Calculated properties

WC predicts that the (100) face of famatinite-type Cu3SbSe4 (slab thickness = 11.3 Å) (remark: doubtful: the cell's symmetry or starting geometry may have kept it from a lower structure) has a density of states within about 0.2 eV of the Fermi level of 0.527 states/eV per atom.
PBE predicts that the (001) surface of Zr3CN2 in I4/mmm (20.8 Å film) has a density of states within about 0.2 eV of the Fermi level of 0.253 states/eV per atom.
PBEsol predicts that the (11-20) face of WP in P-6m2 (slab thickness = 9.6 Å) has a density of states within about 0.2 eV of the Fermi level of 0.720 states/eV per atom.
PBE predicts that C49 HfSi2 has a density of states within about 0.2 eV of the Fermi level of 0.230 states/eV per atom.
PBE predicts that the (001) face of Cu2Sb in P4/nmm (slab thickness = 6.1 Å) has a density of states within about 0.2 eV of the Fermi level of 0.371 states/eV per atom.
PBEsol predicts that the (11-20) face of InAlNSb in P3m1 (slab thickness = 5.8 Å) (remark: doubtful) has a density of states within about 0.2 eV of the Fermi level of 0.101 states/eV per atom.
PBE gives ZrBrCl in P4/nmm a density of states within about 0.2 eV of the Fermi level of 1.577 states/eV per atom.
PBEsol gives a (110)-cut slab of HfRu (~9 Å thick, outermost Hf replaced by Ti) a density of states within about 0.2 eV of the Fermi level of 0.731 states/eV per atom.
r2SCAN predicts that a (0001) film of Pb3Sn (about 11 Å thick, with Ge for the outermost Pb) has a density of states within about 0.2 eV of the Fermi level of 0.483 states/eV per atom.
LDA gives the (100) face of TiSi in Cmmm (slab thickness = 9.1 Å) a density of states within about 0.2 eV of the Fermi level of 0.851 states/eV per atom.
r2SCAN predicts that a (001)-cut slab of CaGe (~8 Å thick, outermost Ca replaced by Gd) (remark: doubtful) has a density of states within about 0.2 eV of the Fermi level of 0.363 states/eV per atom and a spin polarisation near the Fermi level of 56.87 %.
PBE predicts that the (100) face of tetragonal ZrAl3 (slab thickness = 10.0 Å) has a density of states within about 0.2 eV of the Fermi level of 0.448 states/eV per atom.
rev-vdW-DF2 predicts that a sheet of Fe2PCl in P4mm (4 layers) has a density of states within about 0.2 eV of the Fermi level of 0.673 states/eV per atom, a spin polarisation near the Fermi level of -21.60 % and a largest spin moment on one atom of 2.161 μB.
PBEsol predicts that a (10-10) film of TaN (about 8 Å thick, with Ru for the outermost Ta) has a density of states within about 0.2 eV of the Fermi level of 0.434 states/eV per atom.
r2SCAN predicts that the (110) face of NiCuO4 in Imma (slab thickness = 6.0 Å) has a density of states within about 0.2 eV of the Fermi level of 0.402 states/eV per atom, a spin polarisation near the Fermi level of -96.09 % and a largest spin moment on one atom of 0.406 μB.
PBEsol predicts that the (010) surface of InPb in C2/m (10.3 Å film) has a density of states within about 0.2 eV of the Fermi level of 0.515 states/eV per atom.